{"compound": "third transition state of the Ga-P cleavage reaction in the aqueous etching of GaP by H₃PO₄ (modeled with the Ga(OH)₂(H₂O)-PH₂ cluster)", "system": "6 further explicit waters, etchant at 1 mol/L, a path on which the metal first binds the new group; at this point: Ga-P breaks", "method": "ωB97M-V/SMD//B3LYP-D4", "Wiberg index of the scissile Ga–P bond to the leaving group": 0.23, "intrinsic atomic orbital (IAO) charge on the Ga center [e]": 1.26, "IAO atomic charge on the departing P atom [e]": 0.14}